Computed values

| compound | case | functional | remark | result |
|---|---|---|---|---|
| N substituting for O at the 180° domain wall on (010) in ferroelectric orthorhombic (Pca2_1) Hf0.5Zr0.5O2 | cation layers stacked alternately along c, same tetragonal pattern and aligned polar layers across the wall, defect (q = -1) at nonpolar parent site (0.25, 0.75, 0.25), O site of coordination number 3, one defect for every 53 Å² of wall | HSE06 on r²SCAN+rVV10 geometries | not checked against measurements; uncorrected for its images' field, which can attract the wall | energy difference between the two domains (absolute value) 0.026 eV |
| polar orthorhombic (Pca21) HfO2 with Ga on 12.5% of the cation sites and Ta on 12.5% of the cation sites | stress-free, one quasi-random Hf24Ga4Ta4O64 cell, uniform polarization reversal with oxygen crossing the cation planes, through Pbcm | LDA | the same calculation in r2SCAN+rVV10 missed its lab check; real films switch at far lower fields | intrinsic switching field from the maximum slope of the energy path, forward 14.7 MV/cm; intrinsic switching field from the maximum slope of the energy path, backward 14.2 MV/cm |
| hydroxylated m-ZrO2(-111) with 4.5 bridging OH/nm² | reaction O-H* + HfCl4 → O-HfCl3* + HCl at a full inhibitor layer of butylphosphonic acid (bound by BuPO3H2 + OH* → PC4H10O3* + H2O; 4.5 per nm²), surface cell area 1.33 nm² | ωB97M-V//r²SCAN+rVV10 | not checked against measurements; from a constrained structure, not a true saddle; the reference layer relaxed to a lower form | apparent barrier (transition state vs. separated reactants) 3.22 eV; transition-state energy relative to the adsorbed state 4.81 eV; ΔETS = ETS(with inhibitor) − ETS(without inhibitor), best site on each surface 5.63 eV |
| gaseous AcOnBu | name: butyl acetate | B2GP-PLYP-D3(BJ)//ωB97X-D3(BJ) | - | vertical ionization potential 10.33 eV |
| [VO3F]²⁻ dissolved in water | tetrahedral coordination, spin singlet | B3LYP-D4/C-PCM with no outer waters | - | V–F bond distance 1.844 angstrom; r(V-oxo) 1.671 angstrom |
| the gas-phase ion-pair formation e⁻ + Co(allyl)(CO) → Co(allyl)⁻ + CO⁺ + e⁻ | - | PBE0-D3(BJ)//ωB97X-D3(BJ) | not checked against measurements; the double hybrid and the other functionals disagree; a ground state's spin is unsure | 0 K thermochemical threshold energy 15.23 eV |
| amorphous phase of In-Ga-Zn-O with 1:3:6 cation stoichiometry | O atom (of a hydroxyl; neighbours Ga at 1.89 Å (which has 4 O), Zn at 1.99 Å (4 O), Zn at 2.12 Å (5 O); H at 0.981 Å; 0.98 Å from the defect) at interstitial H (charge -1; as a hydroxyl; nearest metals Ga at 2.3 Å, Zn at 2.4 Å, Zn at 2.5 Å, Zn at 2.6 Å and Zn at 2.6 Å) | r2SCAN | such values missed their lab check; a learned potential made the glass; metals trap two of the electrons, and in HSE06 such forms are almost never as stable as charge +1; includes a lasting rearrangement of the glass; the sign means little, as η is near 1 | ¹⁷O C_Q 5.11 MHz; EFG asymmetry parameter η 0.93 |
| clean CoSi2(111) surface with Si–Co–Si trilayer termination | surface Si atom (bonded to 3 Co and Si, and to N of the adsorbate; level with the adsorbate-free surface's top heavy atom; one of 2 alike) beside intact adsorbed SiMe2(NMe2)2, at a coverage of 0.91/nm² | r²SCAN on r²SCAN+rVV10 geometries | - | atoms-in-molecules (AIM) charge on Si in the ground state 0.75 e; QTAIM charge of Si in the presence of the core hole, including the hole's charge -0.10 e |